| Formula | Symmetry | System | Theory | Remark | Result |
|---|---|---|---|---|---|
| Al7BN8 | #8 | C_i defect, alloy with ordered site occupancies | r²SCAN with HSE06 band edges | a lower state may be missing; such peaks were too low in GaN | emission maximum assuming radiative electron capture by a center of charge +2 1.69 eV |
| Ge4Se3S | P-1 | Ir on Ge's site, an ordered alloy, on the 2i site with 1 S + 2 Se neighbours at a mean 2.53 Å | r²SCAN+rVV10 with HSE06 band edges | a charge may not be stable; such peaks were too low in GaN | emission maximum assuming radiative electron capture by a center of charge 0 0.44 eV |
| ordered Mg0.75Cd0.25Te | #215 | Bi_Mg defect, alloy with ordered site occupancies | r²SCAN+rVV10 with HSE06 band edges | such peaks were too low in GaN | PL peak position for radiative hole capture by the 0 charge state 1.06 eV |
| B4C | #8 | Ag_i defect | r²SCAN with HSE06 band edges | a lower state may be missing; such peaks were too low in GaN | PL peak position for radiative hole capture by the -1 charge state 1.65 eV |
| 2H-MoTe2 | #194 | Sc_Mo defect | r²SCAN+rVV10 with HSE06 band edges | such peaks were too low in GaN; this method missed its lab check on levels | emission maximum assuming radiative electron capture by a center of charge 0 0.67 eV |
| corundum (Al2O3) | - | Si_O defect | r²SCAN with HSE06 band edges | an unsure finite-size correction; such peaks were too low in GaN | PL peak position for radiative hole capture by the +3 charge state 2.52 eV |
| ordered Mg0.25Zn0.75Se | #215 | Sb_Se defect, alloy with ordered site occupancies | r²SCAN with HSE06 band edges | such peaks were too low in GaN; this method missed its lab check on levels | PL peak position for radiative hole capture by the -1 charge state 0.96 eV |
| ordered Mg0.5Zn0.5Se | #115 | Ir_Zn defect, alloy with ordered site occupancies | r²SCAN+rVV10 with HSE06 band edges | such peaks were too low in GaN | emission maximum assuming radiative electron capture by a center of charge +1 1.47 eV |